CoGa5Y (space group P4/mmm), biaxially strained by +3% in the (001) plane / DFT (PBE) / strain along the (001) plane normal -1.698 %
Ba2ZrTiO6 (space group P4/mmm), -1% biaxial strain in the (001) plane / DFT (PBE) / strain along the (001) plane normal 0.660 %
AsB2Sb (space group P-4m2), biaxially strained by -2% in the (001) plane / DFT (PBE) / strain along the (001) plane normal 1.051 %
CuO6Pb2Te (space group I4/m), biaxially strained by -1% in the (001) plane / r2SCAN meta-GGA / strain along the (001) plane normal 1.489 %
N11Si6Y3 (space group P4bm), biaxially strained by +1% in the (001) plane / DFT (PBEsol) / strain along the (001) plane normal -0.361 %
Pb3SSnTe3 (space group P4/mmm), biaxially strained by -0.5% in the (001) plane / DFT (PBEsol) / strain along the (001) plane normal 0.046 %
CrN2Ta (space group P4/mmm), biaxially strained by +4.5% in the (001) plane / DFT (PBEsol) / strain along the (001) plane normal -1.491 %
H4K2Mg (space group I4/mmm), biaxially strained by +1.2% in the (001) plane / DFT (PBEsol) / strain along the (001) plane normal -0.623 %